First-principles data

When the reaction Ru(chd)(CO)3 → Ru(chd)(CO)3* (between the inhibitors; Ru(chd)(CO)3 = tricarbonyl(1,3-cyclohexadiene)ruthenium) at a full inhibitor layer of trimethoxy(propyl)silane (bound by Si(nPr)(OMe)3 → SiC6H15O3* + ½ H2; 1.9 per nm²) on clean Ru(0001) surface (1.57 nm² supercell) is calculated with optB88-vdW//r²SCAN+rVV10 (remark: not checked against measurements; the inhibitors move aside, over an unknown barrier; the top may be a constrained point on the way into the layer), the apparent barrier (transition state vs. separated reactants) is 0.57 eV and the transition-state energy relative to the adsorbed state is 1.40 eV. We ran rev-vdW-DF2 on r²SCAN+rVV10 geometries on the reaction Si-O + NH3 → Si-NH2 + H-O of one molecule with one Si-O bond in amorphous Si-O-C network in which 9% of the atoms are C and none are H (model stoichiometry Si42C10O64) (attacked Si centre linked to 3 O and 1 C, at one 1.68 Å bond selected for a low-lying TS and product, leaving O shared by 2 Si at an angle of 125°) (remark: barely checked against measurements; the glass is a bond-switching model; probably about 0.2 eV too low, to judge by coupled cluster on molecules) and found that its transition state energy E_TS (referenced to the free gas and pristine glass) is -0.20 eV and its transition-state energy above the molecule's lowest state beside the bond is 0.61 eV.